Simulation summary

trigonal Al<sub>5</sub>InP<sub>6</sub> [No. 156], neutral P vacancy (site 5 of 6), 48 atoms per supercell by r2SCAN (remark: doubtful: the moment doesn't fit the electron count, so bands are partly filled on this k-mesh) -> total magnetic moment per cell 0.778 μB, maximum spin magnetic moment on a single atom 0.057 μB
orthorhombic OsB<sub>2</sub>, (100) surface, t<sub>film</sub> = 5.7 Å by PBEsol -> surface energy per unit area 2.8 J/m2